| crystal | system | functional | remark | electric quadrupole interaction constant C_Q(⁶⁷Zn) [MHz] |
|---|---|---|---|---|
| a-InZnO (In:Zn = 1:2) | Zn atom (bonded to 4 O; 3.44 Å from the defect) at interstitial H (charge -1; as a hydroxyl; nearest metals In at 2.4 Å, Zn at 2.5 Å, Zn at 2.5 Å, In at 2.6 Å and Zn at 3.4 Å) | LAK on r²SCAN geometries | such values missed their lab check; a learned potential made the glass; it may ionize in a larger cell; metals trap two of the electrons, and in HSE06 such forms are almost never as stable as charge +1 | 14.3 |